compound & symmetry & system & theory & result \\
\hline
ordered Ba0.5Ca0.5PtGa & P-3m1 & - & SevenNet-l3i5 (machine-learned potential) & ΔEf -0.84 eV atom⁻¹ \\
ordered HgS0.5Se0.5 & I-42d & - & PET-OMAD-S (machine-learned potential) & lowest optical-branch frequency at the BZ center (negative for an imaginary mode) 15.30 cm-1 \\
ordered In0.25Al0.75As0.25Sb0.75 & Pm & - & evGW0@r2SCAN & theoretical max. energy gap near EF 0.865 eV; theoretical highest occupied to lowest unoccupied eigenvalue gap 0.865 eV \\
perovskite sodium iron trifluoride & - & (100)-oriented surface, film 5.7 angstroms in thickness & PBEsol & conduction band minimum below the vacuum level 3.40 eV \\